Computed values

According to r2SCAN+rVV10, an unsupported (101) nanosheet comprising 5 cationic layers of t-Hf0.5Zr0.5O2 (P42/nmc) (Miller indices referred to a 3.6 × 3.6 × 5.2 Å cell, alternating Hf and Zr planes, 1 O each replaced by 2 Cl per surface per 45 Å² cell) (remark: not checked against measurements) has an average bond length of 4-fold coordinated surface O of 2.20 Å and a mean net Bader charge of surface O coordinated to 4 metal atoms of -1.33 e. According to r2SCAN+rVV10, a free-standing rock-salt (Fm-3m) MgO(210) slab with 5 cation layers (clean slab) (remark: not checked against measurements) has an average bond length of 4-fold coordinated surface O of 2.08 Å, a mean net Bader charge of surface O coordinated to 4 metal atoms of -1.66 e, an average bond length of 5-fold coordinated surface O of 2.05 Å and a mean net Bader charge of surface O coordinated to 5 metal atoms of -1.66 e. According to r2SCAN+rVV10, a freestanding (111)-oriented nonpolar Pbcn HfO2 thin film with a thickness of 5 cation layers (2 O replaced with 2 NH per face per 48 Å² surface unit cell, indices based on a 4.9 × 5.7 × 5.2 Å unit cell) (remark: not checked against measurements; it may have no barrier to the lower form; sensitive to the arrangement of H; only metastable) has a mean d(M–O_4c) on the lower-E_vac face of 2.21 Å and an avg. O Bader charge (bound to 4 cations, lower-E_vac face) of -1.34 e. According to r2SCAN+rVV10, a free-standing (100) film of 6 cation layers cut from monoclinic (P21/c) ZrO2 (with 1 × (O replaced by 2 F) on each face per 28 Å² cell) (remark: not checked against measurements) has an average bond length of 4-fold coordinated surface O of 2.22 Å and a mean net Bader charge of surface O coordinated to 4 metal atoms of -1.37 e. According to r2SCAN+rVV10, the 6-cation-layer α-Ga2O3(11-20) slab (corundum, R-3c) in vacuum (2 adsorbed HF per face per 39 Å² surface unit cell, indices based on a 5.0 × 5.0 × 13.4 Å unit cell) (remark: not checked against measurements) has an average bond length of 4-fold coordinated surface O of 2.02 Å, a mean net Bader charge of surface O coordinated to 4 metal atoms of -1.31 e, an average bond length d_avg between surface OH and its 2 coordinating cations of 1.90 Å, a mean Bader charge of surface μ_2-OH of -0.61 e, an average bond length d_avg between surface OH and its 3 coordinating cations of 2.07 Å and a mean Bader charge of surface μ_3-OH of -0.63 e. At the r2SCAN+rVV10 level, a free-standing wurtzite (P6_3mc) ZnO(10-10) slab with 6 cation layers (2×1 cell, with 2 × (O replaced by 2 F) on each face per 34 Å² cell) (remark: not checked against measurements) shows an average bond length of 4-fold coordinated surface O of 2.00 Å and a mean net Bader charge of surface O coordinated to 4 metal atoms of -1.25 e.